Formula	Symmetry	System	Method	Result
PuK2Cl6(001) surface	No. 12	12.0-Å-thick slab	DFT-PBEsol	net spin moment 0.44 μB per atom
In7Te10	No. 155	-	MACE-MPA-0 (machine-learned potential)	formation energy from the elements -0.36 eV atom⁻¹
InAgMgSe3	No. 8	-	LAK	calculated E_g (direct) 1.029 eV
CsMgTlTe2	C2/m	-	DFT-PBEsol	isotropic shear modulus μ (Hill approximation) 7.01 GPa; E_Hill 18.04 GPa; ν_H 0.286; polycrystalline longitudinal elastic wave velocity v_l 2.111 km s⁻¹; aggregate shear-wave velocity V_S 1.156 km s⁻¹